Q: What does PBEsol on r²SCAN geometries give for dissolved Al in MoN [Pnma] (rich limits set by the pure elements or spontaneous vacancies, ignoring other compounds) (remark: not checked against measurements; the perfect host can distort, which makes this less sure; this route is in doubt)?
A: The equilibrium E_a for interstitial diffusion from the ground-state site, Mo-rich is 9.25 eV and the equilibrium E_a for interstitial diffusion from the ground-state site, N-rich is 10.32 eV.

Task: estimate the BEEF-vdW on rescaled rev-vdW-DF2 geometries result for Mo in place of one Al atom 1.1 Å below the Al-terminated Al3Ti(110) surface (remark: the same calculation in rev-vdW-DF2 missed its lab check on pure metals).
Answer: energy to replace one aluminum atom with molybdenum using the elemental solids as reservoirs 0.56 eV and ΔE_seg (this site minus the equivalent site at 4.0 Å depth) -0.22 eV

Task: estimate the rev-vdW-DF2 result for the reaction 3 [MoF5]2(g) → Mo(s) + 5 MoF6(g) (remark: this method missed its lab check, putting depositions too far uphill).
Answer: electronic energy of reaction -0.24 eV, free energy change of the reaction at 200 °C, 1 bar of each gas -1.09 eV, free energy change of the reaction at 300 °C, 1 bar of each gas -1.23 eV and free energy change of the reaction at 400 °C, 1 bar of each gas -1.37 eV

Q: What does HSE06-D3(BJ)//r²SCAN+rVV10 give for the reaction Cl* + H* → HCl(g) (recombinative desorption) at neighbouring atoms of two dimers in one row (Si-Cl and Si-H) on otherwise clean Si(001)-2×1, with one P atom just under the site (2.36 nm² cell) (remark: r2SCAN+rVV10 missed its lab check on barriers; its electronic state is in doubt; no saddle was found)?
A: The forward reaction barrier, E_a,fwd is 2.91 eV.